Q: What does r2SCAN give for BaMgZn2Ga2 intermetallic [P-3m1, #164]?
A: The principal EFG component V_zz at the Ba site is -4.38 ×10²¹ V/m², the EFG asymmetry parameter η at the Ba site is 0.00, the absolute value of the nuclear quadrupole coupling constant of barium is 25.0 MHz, the highest Ba NQR frequency is 12.5 MHz, the principal EFG component V_zz at the Mg site is 0.10 ×10²¹ V/m² and the EFG asymmetry parameter η at the Mg site is 0.00.

Q: What does r2SCAN give for MoMnCo6 intermetallic [Pmm2, #25]?
A: The principal EFG component V_zz at the Mo site is 1.96 ×10²¹ V/m², the EFG asymmetry parameter η at the Mo site is 0.12, the absolute value of the nuclear quadrupole coupling constant of molybdenum is 1.04 MHz, the highest Mo NQR frequency is 0.312 MHz, the principal EFG component V_zz at the Mn site is 1.46 ×10²¹ V/m² and the EFG asymmetry parameter η at the Mn site is 0.39.